DFT results

Compound; Symmetry; Theory; Remark; Result
CuV3O8; No. 8; r²SCAN; "has imaginary modes; may be too low, without LO-TO splitting"; phonon cutoff frequency 990 cm^-1
NaV(SO4)2; C2/m; r²SCAN+U; -; "phonon cutoff frequency 1316 cm^-1; arithmetic mean of the phonon frequencies 494 cm^-1; θD (from mean phonon frequency) 948 K; largest gap in the vibrational density of states (VDOS) 170 cm^-1; energy of zero-point lattice vibrations 91.9 meV per atom; specific heat cv at 298 K 0.733 J g⁻¹ K⁻¹"